According to PBEsol, MgCu2GeTe4 (I-42m) (+4.5% biaxial strain parallel to (001)) has a V/N of 28.6 Å^3/atom.

At the PBEsol level, CaLa2Au (R-3m) (remark: without LO-TO splitting) shows a top zone-centre optical mode of 126 cm-1.

According to PBEsol, Mg2Cd4S3Se3 (P3m1) (+2% biaxial strain parallel to (0001)) (remark: doubtful) has a one-third of the trace of the high-frequency dielectric tensor of 6.024 and a long-wavelength index of refraction (isotropic average) of 2.454.

According to PBEsol, InGa5Al2O12 (P1) has a V/N of 10.1 Å^3/atom.

According to HSE06, Pb4ZnS3Se2 (I4mm) has a theoretical energy gap of 0.92 eV.

According to PET-OMAD-S+D3(BJ) (machine-learned potential), Sc2SiGeSe6 (R3) has a formation energy from the elements of -0.99 eV atom⁻¹.

According to rVV10, Nb3WS8 (C2/m) has a near-Fermi-level density of states (DOS, window half-width ≈ 0.4 eV) of 0.539 states/eV per atom.

According to HSE06, Nb4Cr (R-3m) has a formation energy from the elements of 0.25 eV atom⁻¹.

According to PBEsol, PtS (P42/m) (-0.75% biaxial strain in the (001) plane) has a lowest zone-centre optic mode frequency (negative when imaginary) of 70.55 cm-1.

At the MACE-MPA-0 (machine-learned potential) level, W2TiCr3 (Amm2) shows a formation energy from the elements of 0.03 eV atom⁻¹.

At the SevenNet-l3i5 (machine-learned potential) level, SnGeSi (P3m1) shows a lowest zone-centre optic mode frequency (negative when imaginary) of 47.35 cm-1.

According to PBEsol, Ba2PdSe (R-3m) has a lowest zone-centre optic mode frequency (negative when imaginary) of 65.63 cm-1.

According to r2SCAN, Mg3Ca (P63/mmc) (lattice fixed to that of Mg3Y) has a near-Fermi-level density of states (DOS, window half-width ≈ 0.2 eV) of 0.564 states/eV per atom.

At the LDA level, LiYPdSn (F-43m) shows a theoretical min. direct gap of 1.013 eV.

At the MS2 level, Mo2PtRh (P4/mmm) (remark: doubtful: it includes the strain energy of another functional's geometry) shows a formation energy from the elements of -0.28 eV atom⁻¹.

According to LDA, hcp cadmium (remark: doubtful: it relaxed to a cell whose proportions differ from the given one's by over 8%) has an in-plane ρ0 × λ (⊥ c) of 12.03 10⁻¹⁶ Ω m² and a product of resistivity and electron mean free path along the c direction of 9.402 10⁻¹⁶ Ω m².

According to HSE06, Zr2Pt2GaSb (I-42d) (at 1 GPa) (remark: without LO-TO splitting) has a top zone-centre optical mode of 243 cm-1.

According to r2SCAN, Ga2AlN2P (Imm2) has a formation energy from the elements of -0.65 eV atom⁻¹.

According to LDA, Cs2KRbAu2P2 (Pm) has a CBM effective mass of 0.40 m0.

At the PBEsol level, BaCuP (P63/mmc) shows a V/N of 22.4 Å^3/atom.

At the rVV10 level, GeAs2Te4 (R-3m) shows a V/N of 29.2 Å^3/atom.

According to r2SCAN+D3(BJ), alpha-rubidium azide has a static εr of 5.0.

According to r2SCAN, In3AsS3 (Cm) has a formation energy from the elements of -0.62 eV atom⁻¹.

According to PBEsol, Na3InP2 (Ibam) (-3% biaxial strain in the (001) plane) (remark: doubtful) has a one-third of the trace of the high-frequency dielectric tensor of 8.026 and a long-wavelength index of refraction (isotropic average) of 2.833.